Task: estimate the HSE result for H-decorated O vacancy near the interface of amorphous HfO$_2$ on amorphous SiO$_2$ (distance from interface 1 into the amorphous HfO$_2$: 0.3 Å) (remark: one site in one model; one charge is only metastable; the passivant doesn't stay bonded at the defect; includes a wider rearrangement of the stack; this method missed its lab check).
Answer: +2/+1 trap level above the valence band edge of amorphous HfO$_2$ -0.39 eV

Q: What does HISS give for H_i near the a-HfO$_2$/a-Al$_2$O$_3$ interface (1.4 Å inside a-Al$_2$O$_3$ from interface 2, coordinated by 1 O (q = +1) or 2 Hf (q = -1)) (remark: one site in one model; not converged with the cell's size; its depth differs with its charge; the same calculation in HSE06 missed its lab check)?
A: The +1/-1 trap level above the valence band edge of amorphous HfO$_2$ is 3.80 eV.